Computed values

Crystal; Symmetry; Case; Functional; Remark; Result
RuC; Immm, #71; -; HSE06; -; atomic volume 10 Å³/atom
BaTiAs2O8; C2/m; -; HSE06; -; calculated Eg 4.4 eV
NiAgCu6; P2/m, #10; -; EAM (force field); -; bulk modulus K 114 GPa
YGeTaO6; P312; -; HSE06; -; "threshold energy for strong absorption (10 per micrometer) 5.738 eV; 589 nm reflectivity 11.01 %; refractive index at 589 nm 1.993; k (589 nm) 0.000; refractive index at 193 nm 2.714; k (193 nm) 0.816"
NbSnTeS2Se; Cm, #8; -; PBEsol+DMFT; -; "max. long-lived d moment (PM state) 0.170 μB; largest unscreened (instantaneous) d-shell local moment 1.693 μB; quasiparticle mass enhancement factor m*/mb 1.091"
χ-WCo3; -; spins antiparallel between neighbouring (0001) planes; r2SCAN; -; net magnetization 0.0 μB per atom
Ag5Te2Se; C2/c; -1.2% biaxial strain in the (001) plane; LDA; doubtful: the average over energy may be far from the value at the Fermi level itself, and can even change the other way; density of states within about 0.4 eV of the Fermi energy 0.356 states/eV per atom
C14H10Bi4; P-1, #2; -; rVV10; doubtful: the k-mesh, or the interpolation on it, may be too coarse; "GH 8.49 GPa; aggregate Young's modulus Y (VRH) 22.12 GPa"